Computed values

amorphous In2O3, In atom (bonded to 5 O; 2.89 Å from the defect) at an O vacancy holding two H (charge 0; as two H on metals; the missing O was bonded to 4 In; nearest metals In at 2.0 Å, In at 2.1 Å, In at 2.9 Å, In at 3.2 Å and In at 3.6 Å) by r2SCAN (remark: such values missed their lab check, which had only other elements; a learned potential made the glass; the structure isn't a minimum in HSE06) => quadrupole coupling C_Q of ¹¹⁵In 277 MHz, field-gradient asymmetry η 0.73
sulfur segregated at the Cu(111)∥C-terminated 3C-SiC(-1-1-1) coincidence interface, one impurity atom per 0.72 nm², near-coincidence match of 13:9 surface cells, in-plane rotation 13.9°, misfit accommodated by straining SiC -1.4% and -1.4% by RPBE (remark: the same calculation in r2SCAN missed its lab check; an idealized interface, with no sites tried inside the SiC) => Rice-Wang change in the work of separation per solute atom (negative if embrittling) (solute on the Cu fracture surface) -1.03 eV
NbPdSi [#62], geometry optimized at the r²SCAN level, axis convention b < a < c by LAK => product ρλ of resistivity and mean free path (constant mean free path, along a) 18.1 ×10⁻¹⁶ Ω m², product ρλ of resistivity and mean free path (constant mean free path, along b) 21.1 ×10⁻¹⁶ Ω m², product ρλ of resistivity and mean free path (constant mean free path, along c) 17.3 ×10⁻¹⁶ Ω m², product ρλ of resistivity and mean free path (constant mean free path, from the conductivity's mean over directions) 18.7 ×10⁻¹⁶ Ω m²
Ga dangling bond (backed by two As and one O) with added F near the interface of Al2O3 on cation-terminated In0.5Ga0.5As(001), In0.5Ga0.5As side of interface 2 with Al2O3 (lower In0.5Ga0.5As(001) face, cation-terminated), distance 0.3 Å by HSE06 (remark: one site in one model; the site was built around H, so may be tight; a lower structure may be missing; the passivant also bonds to other atoms; not checked against measurements) => binding energy (positive if bound) relative to a free F atom (charge 0 before and after) 5.38 eV, binding energy (positive if bound) relative to a free F atom (Fermi level at the VBM of In0.5Ga0.5As) 4.21 eV, binding energy (positive if bound) relative to a free F atom (Fermi level at mid-gap of In0.5Ga0.5As) 4.46 eV, binding energy (positive if bound) relative to a free F atom (Fermi level at the CBM of In0.5Ga0.5As) 4.72 eV
first transition state (TS1) along the pathway by which HF breaks the Si–N bond of Si(OH)3-NHBH2 (a cluster representing SiBN) in water, 3 further explicit waters, etchant at 1 mol/L, associative path; at this point: Si-F forms and H transfer by ωB97M-V/SMD//B3LYP-D4 => Si-N Wiberg bond order (bond to the leaving group) 0.67, intrinsic atomic orbital charge on the central Si 1.89 e, intrinsic atomic orbital charge on the leaving N -0.95 e, Si-F Wiberg bond order (forming bond) 0.21
gas-phase reaction TaCl4(OiPr) → TaHCl4 + Me2CO by transition-state theory on PBE0-D3(BJ) (remark: not checked against measurements; the saddle lies below the separated products; a structure keeps a stray imaginary mode) => log10 of the high-pressure rate constant in s⁻¹ (200 °C) -5.5, log10 of the high-pressure rate constant in s⁻¹ (300 °C) -2.2, log10 of the high-pressure rate constant in s⁻¹ (400 °C) 0.1
biaxially strained (+1.5%) clean Si(001)-(2×1), reaction Ge (second layer) + Si (top layer) → Ge (top layer) + Si (second layer) (direct exchange between the top two layers; the two bonded atoms swap places directly, with no adatom or vacancy to help), 2.44 nm² supercell by rev-vdW-DF2//r2SCAN+rVV10 (remark: not checked against measurements; a bare dimer is flat rather than buckled in some state; on this stretched face a flat dimer may be lower) => reaction energy -0.35 eV
beta-Ga2O3 [C2/m], interstitial Ga, net spin 0 μB at charge +3 and 1 μB at charge +2 by r2SCAN (remark: one charge is never the lowest (negative U); such energies were too low in their lab check) => vertical photoionization energy (electron release from charge +2) 1.75 eV